{"compound": "CNH/C54-TiSi2(111) (Si-terminated)", "method": "rev-vdW-DF2", "remark": "the surface itself rearranges", "nearest-neighbour C_ads–Si_surf distance [Å]": 1.91, "nearest-neighbour C_ads–Ti_surf distance [Å]": 2.19, "nearest-neighbour N_ads–Si_surf distance [Å]": 1.83, "nearest-neighbour N_ads–Ti_surf distance [Å]": 2.22, "C–N bond distance in the adsorbate [Å]": 1.42, "N–H bond distance in the adsorbate [Å]": 1.02}
{"compound": "CO/NiSi(111) with mixed Ni/Si termination", "method": "rev-vdW-DF2", "nearest-neighbour C_ads–Si_surf distance [Å]": 2.04, "C–O bond distance in the adsorbate [Å]": 1.18}
{"compound": "CH3CH2C adsorbed on Si-terminated Mo3Si(110)", "method": "rev-vdW-DF2", "nearest-neighbour C_ads–Si_surf distance [Å]": 1.92, "nearest-neighbour C_ads–Mo_surf distance [Å]": 2.12, "longest C-C bond length in the adsorbate [Å]": 1.53, "length of the longest C-H bond within the adsorbed species [Å]": 1.11}
{"compound": "CHCHCCHCH/CoSi2(110) with mixed Co/Si termination", "method": "rev-vdW-DF2", "nearest-neighbour C_ads–Si_surf distance [Å]": 1.87, "nearest-neighbour C_ads–Co_surf distance [Å]": 2.08, "length of the longest C-H bond within the adsorbed species [Å]": 1.10, "longest C-C bond length in the adsorbate [Å]": 1.44}
{"compound": "CH2OH* on Si-terminated t-WSi2(112)", "method": "rev-vdW-DF2", "nearest-neighbour C_ads–Si_surf distance [Å]": 1.93, "length of the longest C-H bond within the adsorbed species [Å]": 1.11, "C–O bond distance in the adsorbate [Å]": 1.42, "O–H bond distance in the adsorbate [Å]": 0.98}
{"compound": "CH3C(CH2)CH3 adspecies on the Si termination of TaSi2(10-12)", "method": "rev-vdW-DF2", "nearest-neighbour C_ads–Si_surf distance [Å]": 1.93, "longest C-C bond length in the adsorbate [Å]": 1.57}
{"compound": "Cp adsorbed on Si-terminated ZrSi2(021) (axes c < a < b)", "method": "rev-vdW-DF2", "nearest-neighbour C_ads–Si_surf distance [Å]": 1.99, "nearest-neighbour C_ads–Zr_surf distance [Å]": 2.82, "longest C-C bond length in the adsorbate [Å]": 1.48}
{"compound": "CHNH adsorbed on Si-terminated hexagonal MoSi2(10-11)", "method": "rev-vdW-DF2", "nearest-neighbour C_ads–Si_surf distance [Å]": 1.89, "nearest-neighbour C_ads–Mo_surf distance [Å]": 2.36, "nearest-neighbour N_ads–Si_surf distance [Å]": 1.87, "nearest-neighbour N_ads–Mo_surf distance [Å]": 2.31, "C–H bond distance in the adsorbate [Å]": 1.10, "C–N bond distance in the adsorbate [Å]": 1.49}
{"compound": "cyclo[C(CH3)(SiCl3)CHCHCHCH] adsorbed on Si-terminated PtSi(011) (axes b < a < c)", "method": "rev-vdW-DF2", "nearest-neighbour C_ads–Si_surf distance [Å]": 1.94, "longest C-C bond length in the adsorbate [Å]": 1.58, "C–Si bond distance in the adsorbate [Å]": 1.92, "Si–Cl bond distance in the adsorbate [Å]": 2.06}
{"compound": "star-C4 adsorbed on Si-terminated MnP-type RhSi(011) (axes b < a < c)", "system": "star-C4: three bare carbon atoms around a fourth", "method": "rev-vdW-DF2", "nearest-neighbour C_ads–Si_surf distance [Å]": 1.84, "nearest-neighbour C_ads–Rh_surf distance [Å]": 1.99, "longest C-C bond length in the adsorbate [Å]": 1.46}
{"compound": "CH2CHCH adspecies on the Si termination of NiSi2(111)", "method": "rev-vdW-DF2", "nearest-neighbour C_ads–Si_surf distance [Å]": 1.88, "length of the longest C-H bond within the adsorbed species [Å]": 1.11, "longest C-C bond length in the adsorbate [Å]": 1.51}
{"compound": "CCCC adspecies on the Si termination of NbSi2(10-12)", "method": "rev-vdW-DF2", "nearest-neighbour C_ads–Si_surf distance [Å]": 1.81, "nearest-neighbour C_ads–Nb_surf distance [Å]": 2.24, "longest C-C bond length in the adsorbate [Å]": 1.48}